DFT results

Task: estimate the r2SCAN+rVV10 result for a Cl atom (in C2H6AlCl; bonded to Al, and to Ti of the surface) of reacted AlMe2Cl (inserted into a surface bond) on pristine C54 TiSi₂(001) (coverage 0.64 per nm²) (remark: the thin slab distorts; the surface is metastable, as it has a lower form; other products may be lower).
Answer: bond length Cl-Al 2.43 Å, bond length Cl-Ti (to the surface) 2.47 Å and height above the adsorbate-free surface's top heavy atom 2.3 Å

Q: What does PBEsol give for Li2CuP (P63/mmc) (r2SCAN structure)?
A: The product ρλ of resistivity and mean free path (constant mean free path, along a) is 30.8 ×10⁻¹⁶ Ω m², the product ρλ of resistivity and mean free path (constant mean free path, along c) is 101 ×10⁻¹⁶ Ω m² and the product ρλ of resistivity and mean free path (constant mean free path, from the conductivity's mean over directions) is 40.1 ×10⁻¹⁶ Ω m².

Task: estimate the r2SCAN result for the asymmetric 40.5° grain boundary (5 -14 3)/(-5 -13 6) (Σ23) in fcc Al (remark: not checked against measurements; sensitive to the k-points).
Answer: grain boundary energy 0.75 J/m²

Q: What does r2SCAN ΔSCF on r2SCAN+rVV10 geometries give for an O atom (bonded to O, and to Ir of the surface) of intact adsorbed O2 on Ir(111)-(2×2) with 0.25 ML of O in fcc sites (coverage 0.98 per nm²) (remark: not checked against measurements)?
A: The core-level O 1s binding-energy shift (relative to O bonded to 2 H in gaseous H2O, after adding the adsorbate-free surface's work function) is -3.57 eV, the initial-state part of the O 1s shift (relative to O bonded to 2 H in gaseous H2O, after adding the adsorbate-free surface's work function) is 2.61 eV and the final-state (screening) part of the O 1s shift (relative to O bonded to 2 H in gaseous H2O, after adding the adsorbate-free surface's work function) is -6.18 eV.

Task: estimate the r2SCAN+rVV10//rev-vdW-DF2 result for the elementary step RuH₂(PF₃)* + * → RuH₂* + PF₃* on Al-terminated RuAl(100) (remark: this method puts whole depositions too far uphill; an adsorbate has partly split).
Answer: reaction energy (each species adsorbed separately) 0.71 eV

Q: What does r2SCAN+rVV10 give for a free-standing (101) slab of polar orthorhombic (Pca21) Hf₀.₅Zr₀.₅O₂ with 8 cation layers (polar axis c, Hf and Zr in alternate planes, with 3 H2O taken up on each face per 37 Å² cell) (remark: not checked against measurements; includes the effect of the field from its faces' net charge; it may have no barrier to the lower form; only metastable)?
A: The excess stress per face along the cell's 5.04 Å edge (positive if tensile) is -1.00 N/m, the excess stress per face perpendicular to the cell's 5.04 Å edge (positive if tensile) is -1.13 N/m and the magnitude of the shear excess stress per face along the cell's 5.04 Å edge is 0.68 N/m.

Task: estimate the r2SCAN result for an O atom (bonded to 4 In; 3.52 Å from the defect) at an O vacancy (charge 0; the missing O was bonded to 4 In; nearest metals In at 2.0 Å, In at 2.0 Å, In at 2.4 Å, In at 2.7 Å and In at 4.0 Å) in amorphous-phase In₂O₃ (remark: not checked against measurements; a learned potential made the glass; it may ionize in a larger cell; with the core hole its sign may differ).
Answer: initial-state O 1s binding-energy shift (relative to its element's mean in the defect-free film) 0.26 eV and initial-state O 1s binding-energy shift (relative to the same atom without the defect) -0.11 eV

Task: estimate the r2SCAN result for In-substituted wurtzite AlN (16.7% cation-site substitution) (stress-free, one quasi-random Al40In8N48 cell) (remark: not checked against measurements).
Answer: lattice constant a 3.177 Å and lattice constant c 5.109 Å

Task: estimate the PBEsol ΔSCF on r2SCAN+rVV10 geometries result for a Cl atom (bonded to C of the surface; accepting an H bond from O) of reacted ClF3 (split into CH3Cl (with CH3 from the slab, with no bond to the surface), CH3F (with CH3 from the slab, with no bond to the surface) and 2 × F (on Si)) on (101)-oriented α-cristobalite SiO₂ with surface concentrations of 2.4 × 10¹⁴ OSi(CH3)3/cm² and 2.4 × 10¹⁴ OH/cm² (coverage 0.61 per nm²) (remark: not checked against measurements; one of several forms of this termination; other products may be lower).
Answer: core-level Cl 2p3/2 binding-energy shift (relative to Cl bonded to 3 F in gaseous ClF3) -7.70 eV

Q: What does HSE06 on r2SCAN geometries give for In₂O₃:Si (Ia-3, 6.25% of In sites, [Si] = 1.9×10²¹ cm⁻³) (periodic array of neutral dopants, site beside 6 O, at the undoped r2SCAN lattice, site symmetry -3, no spin-orbit coupling) (remark: not checked against measurements; another form is close in energy, and other methods may prefer it)?
A: The shift of the valence band edge on doping (aligned at the host's cores) is 0.012 eV, the spectral weight kept by the valence band edge is 78 %, the share of the valence band edge on Si is 0.1 %, the shift of the conduction band edge on doping (aligned at the host's cores) is -0.282 eV, the spectral weight kept by the conduction band edge is 97 % and the share of the conduction band edge on Si is 2.1 %.

Q: What does BEEF-vdW + harmonic transition-state theory on rescaled rev-vdW-DF2 geometries and vibrations give for inward H diffusion at stepped Ru(101̄5) (1.0 H atoms/nm², from its most stable site on the surface to that up to 2.15 Å deep, no tunneling)?
A: The log10 of the rate constant in s⁻¹ (200 °C) is -0.8, the log10 of the rate constant in s⁻¹ (300 °C) is 1.6 and the log10 of the rate constant in s⁻¹ (400 °C) is 3.3.

Task: estimate the LAK on r2SCAN geometries result for an O atom (bonded to 1 In and 2 Ga; 3.60 Å from the defect) at interstitial H (charge +1; as a hydroxyl; nearest metals Ga at 2.4 Å, Ga at 2.5 Å, Ga at 2.6 Å, Ga at 2.6 Å and In at 2.7 Å) in a-In–Ga–Zn–O with cation ratio In:Ga:Zn = 1:4:1 (remark: such values missed their lab check; a learned potential made the glass).
Answer: quadrupole coupling C_Q of ¹⁷O 3.78 MHz

Task: estimate the transition-state theory on ωB97M-V//r2SCAN+rVV10 result for (benzene)(1,3-cyclohexadiene)ruthenium adsorbed on amorphous Si₃N₄, surface groups: 4.3 NH₂/nm² + 4.3 NH/nm² (1.16 nm² cell) (remark: not checked against measurements; one patch of a glass that a learned potential made; the slab has a lower form).
Answer: Arrhenius activation energy of molecular desorption (250 °C) 0.94 eV, log10 of the rate constant of molecular desorption in s⁻¹ (150 °C) 6.7, log10 of the rate constant of molecular desorption in s⁻¹ (250 °C) 8.9, log10 of the rate constant of molecular desorption in s⁻¹ (350 °C) 10.3 and log10 of the rate constant of molecular desorption in s⁻¹ (450 °C) 11.4

Q: What does r2SCAN+rVV10 give for wurtzite AlN with Ca on 16.7% of the cation sites and Hf on 16.7% of the cation sites ((0001) film at +3% biaxial strain, one quasi-random Al32Ca8Hf8N48 cell)?
A: The effective coordination number of N is 3.5 and the mean bond length of N is 1.968 Å.

Task: estimate the B2GP-PLYP-D3(BJ)//ωB97X-D3(BJ) result for the gas-phase ion-pair formation e⁻ + MoBr2(CO)3 → MoBr2(CO)2⁻ + CO⁺ + e⁻ (remark: not checked against measurements; a ground state's spin is unsure).
Answer: thermochemical threshold energy at 0 K 12.10 eV

Task: estimate the transition-state theory on RPBE//r2SCAN+rVV10 result for the reaction P (adatom) + Ge (top layer) → P (top layer) + Ge (adatom) (an adatom's exchange into the top layer) on clean Si(001)-(2×1) with a top layer of Ge (2.36 nm² cell) (remark: not checked against measurements).
Answer: log10 of the rate constant of crossing the barrier in s⁻¹ (400 °C) 8.3, log10 of the rate constant of crossing the barrier in s⁻¹ (600 °C) 9.3, log10 of the rate constant of crossing the barrier in s⁻¹ (800 °C) 10.0 and log10 of the rate constant of crossing the barrier in s⁻¹ (1000 °C) 10.5

Q: What does r2SCAN-D4//ωB97X-D3(BJ) give for the formation of Mo(HCOO)(OH)Cl₂ from MoO₂Cl₂ and HCHO via gas-phase addition (remark: not checked against measurements)?
A: The reaction enthalpy at 298 K is -17.2 kJ/mol.

Task: estimate the harmonic transition-state theory on rev-vdW-DF2 result for CNH₂(ads) → NH₂(ads) + C(ads) on Co(0001) (remark: this method missed its lab check on barriers).
Answer: log10 of the forward rate constant in s⁻¹ (200 °C) -4.6, log10 of the forward rate constant in s⁻¹ (300 °C) -1.7, log10 of the forward rate constant in s⁻¹ (400 °C) 0.4 and log10 of the backward rate constant in s⁻¹ (300 °C, per site at unit coverages) 2.3

Q: What does optB88-vdW//rev-vdW-DF2 give for HCOOH(a) → COOH(a) + H(a) on the Mo(110) surface with a preadsorbed bromine density of 5.3 atoms/nm² (1.12 nm² cell) (remark: not checked against measurements; the layer rearranges into a higher form than its reference, and a lower one may exist)?
A: The reaction energy (each species adsorbed separately) is -0.52 eV.

Task: estimate the PBEsol (partly with r2SCAN force constants) + T-matrix and Boltzmann transport result for C on O's site in beta-Ga2O3 (C2/m) (threefold (two tetrahedral Ga neighbors) O site, neutral, C relaxed off the site, 1e20 defects/cm³, averaged over directions) (remark: the same calculation in r2SCAN missed its lab check).
Answer: lattice thermal conductivity at 300 K (free paths limited by boundaries to 20 nm) 5.14 W/(m K), lattice thermal conductivity at 300 K (free paths limited by boundaries to 100 nm) 8.21 W/(m K) and lattice thermal conductivity at 300 K (free paths limited by boundaries to 1000 nm) 12.4 W/(m K)

Q: What does r2SCAN+rVV10 give for a free-standing (-111) film of 10 cation layers cut from monoclinic (P21/c) HfO2 (bare) (remark: not checked against measurements)?
A: The spacing between cation layers 1 and 2 (counted from the surface, mean of both faces) is 3.151 Å, the spacing between cation layers 2 and 3 (counted from the surface, mean of both faces) is 3.140 Å, the spacing between cation layers 3 and 4 (counted from the surface, mean of both faces) is 3.139 Å, the spacing between cation layers 4 and 5 (counted from the surface, mean of both faces) is 3.138 Å and the spacing between cation layers 5 and 6 (counted from the surface, mean of both faces) is 3.138 Å.

Task: estimate the ωB97M-V//ωB97X-D3(BJ) result for the gas-phase dissociative electron attachment e⁻ + InCl(NEt2) → InCl + NEt2⁻ (remark: not checked against measurements).
Answer: thermochemical threshold energy at 0 K -0.12 eV

Q: What does CCSD(T)//ωB97X-D3(BJ) give for the gas-phase dissociative ionization e⁻ + AlMe(Me-amd) → AlMe + Me-amd⁺ (rearranged) + 2 e⁻ (Me-amd: N,N'-dimethylacetamidinato) (remark: not checked against measurements)?
A: The thermochemical threshold energy at 0 K is 11.61 eV.

Q: What does r2SCAN+rVV10 give for a ferroelectric Pca2_1 Hf₀.₅Zr₀.₅O₂(111) film sandwiched between Ru(0001) electrodes under short-circuit conditions (6 cation planes thick, ordered alloy, hcp Ru strained to fit the film, abrupt single-domain model, polarization counted from cubic fluorite, with 1 O added for each outermost cation at its top interface, at the bottom electrode) (remark: this method missed its lab check; includes any change in the interface's bonding)?
A: The change in the electron barrier on polarization switching (pointing away from the electrode minus toward it) is -0.18 eV, the change in the electron barrier on polarization switching (pointing away from the electrode minus toward it, scaled to a thick film) is -0.18 eV and the effective screening length is -0.025 Å.